Ba2ScAsO6 [Fm-3m] by MS2 (remark: doubtful: it includes the strain energy of another functional's geometry) => heat of formation -2.8 eV per atom
NaGeP [R3m] by PBEsol => heat of formation -0.3 eV per atom
CuMg2AlS4 [I-42m] by r2SCAN => heat of formation -1.3 eV per atom
PbNb2GaSb2 [P-4m2] by PET-OMat-S (machine-learned potential) => heat of formation -0.1 eV per atom
MgPbP2O8 [C2/m] by PBEsol => heat of formation -2.1 eV per atom
Y4AsN3 [Pm-3m] by PET-OMat-S (machine-learned potential) => heat of formation -1.3 eV per atom
Mg2IrPtCu4 [I4/mmm] by vdW-DF-cx => heat of formation -0.2 eV per atom
GaB3As2PSb [Cm] by LDA => heat of formation 0.1 eV per atom
YNi3Zn2 [P6/mmm] by LDA => heat of formation -0.4 eV per atom
W3VN4 [Pm] by AM05 (remark: doubtful: it includes the strain energy of another functional's geometry) => heat of formation -0.6 eV per atom
BSe [R-3m] by LDA (remark: doubtful: it includes the strain energy of another functional's geometry) => heat of formation -0.1 eV per atom
Ga4AsSb3 [I-42m] by PBEsol => heat of formation -0.2 eV per atom
HfSe [P-6m2] by HSE06 (remark: doubtful: it includes the strain energy of another functional's geometry) => heat of formation -1.4 eV per atom
Ag4Au2TaNbS8 [P-4m2] by PET-MAD-S 1.6 (machine-learned potential) => heat of formation -0.5 eV per atom
CsICl6 [R-3m] by SevenNet-l3i5 (machine-learned potential) => heat of formation -0.7 eV per atom
Pt2PdSi [Fmmm] by r2SCAN => heat of formation -0.5 eV per atom
AuAlS2 [I-42d] by MACE-MPA-0+D3(BJ) (machine-learned potential) (remark: doubtful: it relaxed to a cell whose proportions differ from the given one's by over 8%) => heat of formation -0.6 eV per atom
CaLaAuCu [Amm2] by r2SCAN+rVV10 => heat of formation -0.5 eV per atom
TiNi4 [I4/m] by PBEsol => heat of formation -0.3 eV per atom
TaTi3 [I4/mmm] by PET-MAD-S 1.6 (machine-learned potential) => heat of formation 0.1 eV per atom
Nb2Mo4IrPt [Pm] by PBEsol => heat of formation -0.2 eV per atom
CsMgZn3P3 [Pmm2] by MACE-MPA-0 (machine-learned potential) => heat of formation -0.4 eV per atom
MgHg7SSe7 [P3m1] by LDA (remark: doubtful: it includes the strain energy of another functional's geometry) => heat of formation -0.3 eV per atom
TiGe [P4/mmm] by OFR2 => heat of formation 0.0 eV per atom